First-principles data

Compound  Method  Result
In0.3125Al0.125Ga0.5625N/Ga0.6875Al0.3125N heterostructure grown on ZnO(0001)  HSE06 + spin-orbit coupling  calculated Eg(Al0.3125Ga0.6875N) 3.55 eV
In0.3125Al0.3125Ga0.375N/GaN heterostructure grown on ZnO(0001)  HSE06 + spin-orbit coupling  calculated Eg(GaN) 3.04 eV
Al0.75In0.25N/In0.0625Al0.4375Ga0.5N heterostructure grown on GaN(0001)  HSE06 + spin-orbit coupling  calculated Eg(In0.0625Al0.4375Ga0.5N) 3.83 eV